Simulation summary

Within r2SCAN, Mg2Cd3TeS4 in Cmc21 (temperature: 300) is found to have a lattice thermal conductivity along c at 300 K by the Boltzmann equation in r2SCAN of 4.09 W/(m K).
Within r2SCAN, Cu2BeGeS4 in No. 82 (temperature: 300) is found to have a lattice thermal conductivity along c at 300 K by the Boltzmann equation in r2SCAN of 8.23 W/(m K).
Within r2SCAN, wurtzite-derived orthorhombic zinc tin nitride in No. 33 is found to have a lattice thermal conductivity along c at 300 K by the Boltzmann equation in r2SCAN of 46.81 W/(m K).
HgZn3Te4 in No. 121 (temperature: 300) was studied in r2SCAN, where its lattice thermal conductivity along c at 300 K by the Boltzmann equation in r2SCAN equals 2.62 W/(m K).
Within r2SCAN+rVV10, Ba3ZnO4 in No. 62 (temperature: 300) is found to have a lattice thermal conductivity along c at 300 K by the Boltzmann equation in r2SCAN of 0.75 W/(m K).
Y2ZrO5 in C2/m (temperature: 300) was studied in r2SCAN, where its lattice thermal conductivity along c at 300 K by the Boltzmann equation in r2SCAN equals 2.79 W/(m K).
Within r2SCAN+rVV10, In4Se3S in No. 8 (temperature: 300) is found to have a lattice thermal conductivity along c at 300 K by the Boltzmann equation in r2SCAN of 9.47 W/(m K).
ZnGeAsP in Cc (temperature: 300) was studied in r2SCAN, where its lattice thermal conductivity along c at 300 K by the Boltzmann equation in r2SCAN equals 22.47 W/(m K).